Computed values

Q: What does r2SCAN+U, with Gd³⁺ and U = 5 eV give for gadolinium gallium garnet (Gd₃Ga₅O₁₂) (U: 5, valence: 3)?
A: The uppermost filled 4f level position calculated with r2SCAN + Hubbard U is -4.5 eV and the lowest-lying empty 4f level position calculated with r2SCAN + Hubbard U is 7.3 eV.

Task: estimate the r2SCAN+rVV10 result for Hg₄Ge₂₃ (Pm-3n).
Answer: V/N 22.2 A^3/atom

Q: What does r²SCAN give for a Cs₁₅AgPd₈I₁₆Cl₃₂(101) slab (Imm2)?
A: The surface formation energy is 0.11 J/m^2.

Task: estimate the r²SCAN result for La₂NdCuAl₂O₉ (P2/c) (remark: 4f moments left out).
Answer: maximum local magnetic moment 0.75 Bohr magnetons, magnetization 0.00 T and energy of the lowest non-ferromagnetic order relative to the ferromagnetic state -101 meV per magnetic atom

Task: estimate the r²SCAN result for VWSb (I4/mmm).
Answer: ρ_calc 10.08 g/cm^3, cohesive energy Ec 5.10 eV per atom and total DOS at the Fermi energy 0.403 per eV per atom

Q: What does HSE give for tetragonal SrTiO₃ (I4/mcm)?
A: The ΔEf is -3.27 eV per atom.
Measurements on SrTiO3 (Pm-3m) find a formation enthalpy of -398.9 kcal/mol.

Q: What does r2SCAN+rVV10 give for AgS₂ (C2/m)?
A: The ΔEf is 0.00 eV per atom.

Task: estimate the HSE result for Ruddlesden-Popper Sr2TiO4 (I4/mmm).
Answer: computed smallest direct band-gap energy Eg,dir 3.76 eV, ρ_calc 5.05 g/cm^3 and energy above the lowest-energy combination of other phases -11 meV/atom
In the lab, Sr2TiO4 (I4/mmm) shows a density of 4.7 g/cm³.